First-principles data

## monoclinic (P21/c) Hf0.5Zr0.5O2 with Ga on 12.5% of the cation sites and compensating vacancies on 3.12% of the O sites, clamped to the polar phase's (001) plane at -2% biaxial strain, in its own lowest orientation, one quasi-random Hf14Zr14Ga4O62 cell
DFT (PBEsol) results
remark: not checked against measurements
total energy relative to the ferroelectric orthorhombic (Pca2_1) film: -49.0 meV per formula unit

## antipolar orthorhombic (Pbca) Hf0.5Zr0.5O2 with Be on 3.12% of the cation sites and compensating vacancies on 1.56% of the O sites, clamped to the polar phase's (111) plane at 0% biaxial strain, in its own lowest orientation, one quasi-random Zr16Hf15BeO63 cell
HSE06 on r2SCAN+rVV10 geometries results
remark: not checked against measurements
total energy relative to the ferroelectric orthorhombic (Pca2_1) film: 1.2 meV per formula unit

## defective monoclinic HfO<sub>2</sub> (P21/c) containing non-charge-compensated O vacancies, 3.12% of O sites, clamped to the polar phase's (001) plane at +2% biaxial strain, in its own lowest orientation, Hf32O62 cell
DFT (PBEsol) results
remark: not checked against measurements
total energy relative to the ferroelectric orthorhombic (Pca2_1) film: -81.6 meV per formula unit

## Zn-doped antipolar orthorhombic Pbca Hf<sub>0.5</sub>Zr<sub>0.5</sub>O<sub>2</sub> with 3.12% Zn on the cation sites and 1.56% charge-compensating O vacancies on the O sites, clamped to the polar phase's (001) plane at -2% biaxial strain, in its own lowest orientation, one quasi-random Zr16Hf15ZnO63 cell
HSE06 on r2SCAN+rVV10 geometries results
remark: not checked against measurements
total energy relative to the ferroelectric orthorhombic (Pca2_1) film: -41.0 meV per formula unit

## La-doped antipolar orthorhombic Pbca ZrO<sub>2</sub> with 6.25% La on the cation sites and 1.56% charge-compensating O vacancies on the O sites, clamped to the polar phase's (001) plane at +2% biaxial strain, in its own lowest orientation, one quasi-random Zr30La2O63 cell
r2SCAN meta-GGA results
remark: not checked against measurements
total energy relative to the ferroelectric orthorhombic (Pca2_1) film: -7.3 meV per formula unit

## Y-doped antipolar orthorhombic Pbca Hf<sub>0.5</sub>Zr<sub>0.5</sub>O<sub>2</sub> with 12.5% Y on the cation sites and 3.12% charge-compensating O vacancies on the O sites, clamped to the polar phase's (001) plane at 0% biaxial strain, in its own lowest orientation, one quasi-random Hf14Zr14Y4O62 cell
DFT (PBEsol) results
remark: not checked against measurements
total energy relative to the ferroelectric orthorhombic (Pca2_1) film: 0.2 meV per formula unit

## tetragonal P42/nmc ZrO<sub>2</sub> with N occupying 3.12% of anion sites and compensating V_O on 1.56% of O sites, clamped to the polar phase's (111) plane at -2% biaxial strain, in its own lowest orientation, Zr32O61N2 cell
r2SCAN+rVV10 results
remark: this method missed its lab check
total energy relative to the ferroelectric orthorhombic (Pca2_1) film: -9.4 meV per formula unit

## HfO<sub>2</sub> (polar orthorhombic, No. 29) doped with Y and Ta on 6.25% and 6.25% of the cation sites respectively, clamped to the polar phase's (001) plane at +2% biaxial strain, in its own lowest orientation, one quasi-random Hf28Y2Ta2O64 cell
DFT-LDA results
remark: not checked against measurements
total energy relative to the ferroelectric orthorhombic (Pca2_1) film: -11.0 meV per formula unit

## aluminum and tantalum co-doped HfO<sub>2</sub>, antipolar orthorhombic phase (Pbca), at 6.25% and 6.25% of cation sites, respectively, clamped to the polar phase's (001) plane at 0% biaxial strain, in its own lowest orientation, one quasi-random Hf28Al2Ta2O64 cell
DFT (PBEsol) results
remark: not checked against measurements
total energy relative to the ferroelectric orthorhombic (Pca2_1) film: 6.9 meV per formula unit

## tetragonal (P42/nmc) phase of HfO<sub>2</sub> doped with Gd on 6.25% of cation sites, with 1.56% of the O sites vacant for charge compensation, clamped to the polar phase's (111) plane at +3% biaxial strain, in its own lowest orientation, one quasi-random Hf30Gd2O63 cell
HSE06 on r2SCAN+rVV10 geometries results
remark: the same calculation in r2SCAN+rVV10 missed its lab check; the tetragonal cell is distorted, and is tetragonal only on average
total energy relative to the ferroelectric orthorhombic (Pca2_1) film: -4.9 meV per formula unit

## polar orthorhombic (Pca21) ZrO<sub>2</sub> with Sn on 6.25% of the cation sites, clamped to the polar phase's (111) plane at 0% biaxial strain, in its own lowest orientation, one quasi-random Zr30Sn2O64 cell
r2SCAN meta-GGA results
remark: not checked against measurements
total energy relative to the ferroelectric orthorhombic (Pca2_1) film: 0.0 meV per formula unit

## monoclinic (P21/c) Hf0.5Zr0.5O2 with Sn on 6.25% of the cation sites, clamped to the polar phase's (001) plane at +2% biaxial strain, in its own lowest orientation, one quasi-random Hf15Zr15Sn2O64 cell
r2SCAN meta-GGA results
remark: not checked against measurements
total energy relative to the ferroelectric orthorhombic (Pca2_1) film: -79.5 meV per formula unit

## tetragonal (P42/nmc) ZrO2 with Mg on 6.25% of the cation sites and compensating vacancies on 3.12% of the O sites, clamped to the polar phase's (001) plane at +2% biaxial strain, in its own lowest orientation, one quasi-random Zr30Mg2O62 cell
HSE06 on r2SCAN+rVV10 geometries results
remark: the same calculation in r2SCAN+rVV10 missed its lab check; the tetragonal cell is distorted, and is tetragonal only on average
total energy relative to the ferroelectric orthorhombic (Pca2_1) film: 6.2 meV per formula unit

## polar orthorhombic (Pca21) Hf<sub>0.5</sub>Zr<sub>0.5</sub>O<sub>2</sub> with Ti on 12.5% of the cation sites, clamped to the polar phase's (111) plane at 0% biaxial strain, in its own lowest orientation, one quasi-random Hf14Zr14Ti4O64 cell
r2SCAN+rVV10 results
remark: not checked against measurements
total energy relative to the ferroelectric orthorhombic (Pca2_1) film: 0.0 meV per formula unit

## tetragonal ZrO<sub>2</sub> (P42/nmc) whose O sites are 3.12% vacant, uncompensated, clamped to the polar phase's (111) plane at +2% biaxial strain, in its own lowest orientation, Zr32O62 cell
r2SCAN+rVV10 results
remark: this method missed its lab check
total energy relative to the ferroelectric orthorhombic (Pca2_1) film: 13.5 meV per formula unit

## Ca-doped antipolar orthorhombic Pbca Hf<sub>0.5</sub>Zr<sub>0.5</sub>O<sub>2</sub> with 6.25% Ca on the cation sites and 3.12% charge-compensating O vacancies on the O sites, clamped to the polar phase's (111) plane at 0% biaxial strain, in its own lowest orientation, one quasi-random Hf15Zr15Ca2O62 cell
DFT (PBEsol) results
remark: not checked against measurements
total energy relative to the ferroelectric orthorhombic (Pca2_1) film: -14.4 meV per formula unit